orthorhombic ZrSc4N5 [Immm, orthorhombic], (010) face / r2SCAN / surface energy per unit area: 1.44 J m⁻²
tetragonal CuLiO [I4/mmm, tetragonal], (001) face / r2SCAN / surface energy per unit area: 0.56 J m⁻²
CaSmMgNbO6 [Pc], (10-1) surface / r2SCAN / surface energy per unit area: 1.50 J m⁻²
tetragonal Ga3Co4Ti [I4/mmm, tetragonal], (114) face / r2SCAN / surface energy per unit area: 1.99 J m⁻²
monoclinic Cs4P2Se9 [C2/c, monoclinic], (021) face / r2SCAN / surface energy per unit area: 0.16 J m⁻²